{"formula": "a free-standing (001) film of 4 cation layers cut from polar orthorhombic (Pca21) Hf0.5Zr0.5O2", "case": "polar axis c, Hf and Zr in alternate planes, with 2 H2O taken up on each face per 26 Å² cell", "xc": "one-shot HSE06 on r2SCAN+rVV10 orbitals and geometries", "remark": "not checked against measurements; it may have no barrier to the lower form; sensitive to the arrangement of H; only metastable; the k-mesh can miss a band edge", "ionisation energy EI on the P+ side [eV]": 5.32, "ionization potential (IP) of the negative polar face [eV]": 5.89, "EA (positive polar face) [eV]": 0.53, "χ (P⁻ surface) [eV]": 1.10, "calculated band gap (counting any surface states) [eV]": 4.79}